Simulation summary

crystal & system & method & remark & result \\
\hline
amorphous 2:2:1 indium-gallium-zinc oxide & Zn atom (bonded to 4 O at 1.92 to 2.12 Å), defect-free quenched configuration #3 & r2SCAN & such values missed their lab check; a learned potential made the glass; the sign means little, as η is near 1 & ⁶⁷Zn NQCC (C_Q) 23.6 MHz; asymmetry ηQ of the quadrupole coupling tensor 0.90 \\
amorphous InGaZnO4 quenched at 270 K/ps & Zn atom (bonded to 4 O; 2.81 Å from the defect) at an O vacancy holding one H (charge -1; as H on metal; the missing O was bonded to 2 In and 2 Zn; nearest metals Zn at 1.9 Å, In at 2.0 Å, In at 2.5 Å, Zn at 2.8 Å and In at 3.5 Å) & r2SCAN & such values missed their lab check; a learned potential made the glass; metals trap two of the electrons, and in HSE06 such forms are almost never as stable as charge +1; includes a lasting rearrangement of the glass & ⁶⁷Zn NQCC (C_Q) -9.7 MHz; asymmetry ηQ of the quadrupole coupling tensor 0.49 \\
amorphous 1:1:4 indium-gallium-zinc oxide & Zn atom (with a share of the trapped electrons; neighbours O at 1.89, 2.02 and 2.06 Å; nearest metal Ga at 2.35 Å; 2.35 Å from the defect) at interstitial H (charge -1; as a hydroxyl; nearest metals Zn at 2.3 Å, In at 2.6 Å, Ga at 2.7 Å, In at 2.8 Å and Ga at 2.8 Å) & HSE06 on r2SCAN geometries & such values missed their lab check; a learned potential made the glass; it may ionize in a larger cell; metals trap two of the electrons, and in HSE06 such forms are almost never as stable as charge +1 & ⁶⁷Zn NQCC (C_Q) -30.4 MHz; asymmetry ηQ of the quadrupole coupling tensor 0.30 \\
amorphous 1:1:2 indium-gallium-zinc oxide & Zn atom (bonded to 4 O; 3.44 Å from the defect) at interstitial H (charge -1; as H on metal; nearest metals Zn at 1.7 Å, In at 1.9 Å, Zn at 3.2 Å, Ga at 3.3 Å and Ga at 3.3 Å) & LAK on r2SCAN geometries & such values missed their lab check; a learned potential made the glass; usually not the lowest form at this charge & ⁶⁷Zn NQCC (C_Q) 44.6 MHz \\